{"compound": "Cu4In3Sn3", "space_group": "P3m1", "method": "PET-OMat-S (machine-learned potential)", "lowest optical phonon at the zone centre (negative if imaginary) [cm⁻¹]": 44.96}
{"compound": "KNaPH", "space_group": "P3m1", "system": "uniaxially strained by +3% along [11-20], zero transverse strain", "method": "HSE", "theoretical smallest direct gap [eV]": 2.038, "hole mass (harmonic mean over directions) [m_e]": 0.982, "energy relative to the unstrained cell [meV/atom]": 2.567, "uniaxial stress, positive in tension [GPa]": 1.244}
{"compound": "Cs2SnCl5Br", "space_group": "I4mm", "method": "GGA-PBEsol", "remark": "doubtful", "hole mass (harmonic mean over directions) [m_e]": 1.291}
{"compound": "MgBAsO5", "space_group": "P3121", "method": "GGA-PBEsol", "volume [Å³/atom]": 10.3}
{"compound": "CrMn3Ni2", "space_group": "Amm2", "system": "(001)-plane biaxial strain: +2.4%", "method": "GGA-PBEsol", "reflectance at 589 nm [%]": 72.39, "refractive index at 589 nm": 3.790, "refractive index at 193 nm": 0.989}
{"compound": "Sn6Ge5Si", "space_group": "P3m1", "system": "(0001)-plane biaxial strain: -0.8%", "method": "r²SCAN", "remark": "doubtful", "energy relative to the unstrained cell [meV/atom]": 1.422}
{"compound": "Ir2Ni4Al2C", "space_group": "P4/mmm", "system": "on the lattice of Ir2Ni4In2C", "method": "SCAN+rVV10", "density of states within about 0.2 eV of the Fermi level [states/eV per atom]": 0.358}
{"compound": "SrPbTeO6", "space_group": "P312", "method": "GGA-PBEsol", "static permittivity": 10.8}